DFT results

orthorhombic AuAsSe (Pnma, No. 62) was studied in r2SCAN+rVV10 (remark: with most of the surface rearranged), where its Wulff shape elongation equals 1.07, its flatness of the Wulff polyhedron equals 1, its area fraction of the dominant facet family in the Wulff shape equals 35 %, its weighted surface energy of the Wulff shape equals 0.319 J m-2, its formation energy of a 5 nm nanoparticle equals 0.119 eV/atom and its sphericity (Wulff construction) equals 0.94.
Within r2SCAN+rVV10, CaCl2-type PtO2 is found to have a Wulff shape elongation of 1.25, a flatness of the Wulff polyhedron of 1.018, an area fraction of the dominant facet family in the Wulff shape of 36 %, a weighted surface energy of the Wulff shape of 2.07 J m-2, a formation energy of a 5 nm nanoparticle of -0.493 eV/atom and a sphericity (Wulff construction) of 0.93.
Within r2SCAN+rVV10, WC-type ZrTe (remark: with most of the surface rearranged) is found to have a Wulff shape elongation of 1.33, a flatness of the Wulff polyhedron of 1, an area fraction of the dominant facet family in the Wulff shape of 65 %, a weighted surface energy of the Wulff shape of 1.26 J m-2, a formation energy of a 5 nm nanoparticle of -0.839 eV/atom and a sphericity (Wulff construction) of 0.96.
Within r2SCAN, anti-ThCr2Si2-type Er2BiO2 (I4/mmm, No. 139) is found to have a Wulff shape elongation of 1, a flatness of the Wulff polyhedron of 1.062, an area fraction of the dominant facet family in the Wulff shape of 38 %, a weighted surface energy of the Wulff shape of 0.93 J m-2, a formation energy of a 5 nm nanoparticle of -2.857 eV/atom and a sphericity (Wulff construction) of 0.92.